* ruthenium(IV) oxide (Pbcn): DFT (r2SCAN) ε$_1$ at 633 nm -3.8, imaginary permittivity ε″ at 633 nm 7.5
* CsAmI3 (Cmcm): hybrid DFT (HSE06) calculated energy gap 2.07 eV
* Ra$_2$ScNbO$_6$ (Fm-3m): DFT (r2SCAN) hull distance 0.0 meV atom⁻¹, E$_{coh}$ per atom 6.37 eV/atom, density 7.87 g/cm³, ΔH$_f$ (incl. SOC) -3.327 eV/atom
* CrSn$_2$ (Fddd): DFT (r2SCAN) magnetic moment per atom 0.00 Bohr magnetons per atom
* KHgBC$_3$N$_3$Cl (P2$_1$/c): DFT (r2SCAN) calculated minimum direct band gap 4.21 eV, calculated band gap with SOC 4.23 eV
* HgOsO$_4$ (C2/c): r²SCAN+rVV10 atomic volume 18.5 Å³ per atom
* MgNi$_{12}$B$_5$ (Immm): DFT (r2SCAN) interband ε$_2$ at 3 eV 11, interband ε$_2$ at 5 eV 7.2
* MoMn$_3$Pd$_{12}$ (P4/mmm): DFT (r2SCAN) magnetisation μ$_{0M}$ 0.72 T, electron spin polarisation at ε$_F$ -16 %
* Eu$_3$Ta$_2$N$_6$ (I4/mmm): DFT (r2SCAN) intraband plasma frequency 1.34 eV, Fermi velocity v$_F$ (rms) 1.23 ×10⁵ m/s, ρ·λ 36.0 ×10⁻¹⁶ Ω m², smallest principal plasma frequency 0.57 eV, maximum plasma energy ħω_p 1.59 eV, best-axis ρλ 25.8 ×10⁻¹⁶ Ω m²
* Ba2ErCu4O8 (#65): DFT (r2SCAN) (remark: 4f moments left out) d ln μ/d ln V of the magnetic moment μ 0.23, bulk modulus under hydrostatic loading 111 GPa
* Fe$_3$Pd$_4$Cu (P4/mmm): DFT (r2SCAN) interband ε$_2$ at 3 eV 13, interband ε$_2$ at 5 eV 5.7
* Y$_4$PdIn$_3$ (P4/mmm): DFT (r2SCAN) lightness (L*) 78, CIELAB a* -2, CIELAB b* -2, chroma in the CIE L*a*b* colour space 3
* ScAlSi (P-62m): DFT (r2SCAN) intraband plasma frequency 2.56 eV, Fermi velocity v$_F$ (rms) 3.35 ×10⁵ m/s, ρ·λ 26.7 ×10⁻¹⁶ Ω m², smallest principal plasma frequency 2.37 eV, maximum plasma energy ħω_p 2.91 eV, best-axis ρλ 22.1 ×10⁻¹⁶ Ω m²
* ZnMnGa4S8 (P-4): DFT (r2SCAN) mean Bader charge on zinc atoms 0.97 e, mean Bader charge on manganese atoms 1.23 e, mean Bader charge on gallium atoms 1.32 e, mean Bader charge on sulfur atoms -0.94 e
* LiLa$_2$SbO$_6$ (P2$_1$/c): r²SCAN + SOC valence-band spin-splitting energy 0.00 meV, α (VB spin splitting) 0.00 eV Å, CB spin splitting 0.00 meV, spin-splitting coefficient α$_{CB}$ 0.00 eV Å
* ordered Ba$_{0.25}$Ca$_{0.75}$Al$_2$ (P3m1): DFT (r2SCAN) ρ × λ (worst axis) 23.3 ×10⁻¹⁶ Ω m²
* YRuGe$_2$ (P2$_1$/m): DFT (r2SCAN) formation energy from the elements -0.67 eV/atom
* KTb(SeO$_4$)$_2$ (P-3): DFT (r2SCAN) ⟨V$_{Bader}$⟩(K) 20.7 Å^3, ⟨V$_{Bader}$⟩(Tb) 14.3 Å^3, ⟨V$_{Bader}$⟩(Se) 8.5 Å^3, ⟨V$_{Bader}$⟩(O) 18.4 Å^3
* BaCaCdSe3 (Cmcm): r²SCAN+rVV10 energy spacing of the two uppermost valence bands 0.00 eV
* Sr$_2$Cu$_2$HfS$_5$ (C2/m): DFT (r2SCAN) modulus of the copper nuclear quadrupole coupling e²Qq/h 11.3 MHz, highest-frequency Cu NQR line 5.74 MHz, EFG tensor eigenvalue V$_{zz}$ for Hf -19.1 ×10²¹ V/m², η of the EFG at Hf 0.41, modulus of the hafnium nuclear quadrupole coupling e²Qq/h 1558 MHz, highest-frequency Hf NQR line 328 MHz
* Tl$_3$CrSb$_2$Se$_6$ (C2/m): r²SCAN+rVV10 magnitude of the Cr spin magnetic moment with spin-orbit coupling 2.92 μ_B, total spin mag. moment incl. SO coupling 2.99 μB per formula unit
* ZrZnIn (Cmmm): DFT (r2SCAN) optical absorption per unit volume of a small spherical particle in water between 400 and 700 nm 14 μm²/μm³, optical absorption per unit volume of a small spherical particle in water between 700 and 1350 nm 6.2 μm²/μm³
* Ce$_2$WMoN$_6$ (P2$_1$/c): DFT (r2SCAN) shortest W–N bond length 2.00 angstrom, shortest Mo–N bond length 2.02 angstrom, shortest Ce–N bond length 2.38 angstrom
* BaHf$_3$N$_4$ (P6$_3$/mmc): DFT (r2SCAN) EFG tensor eigenvalue V$_{zz}$ for Ba -36.0 ×10²¹ V/m², η of the EFG at Ba 0.00, modulus of the barium nuclear quadrupole coupling e²Qq/h 206 MHz, highest-frequency Ba NQR line 103 MHz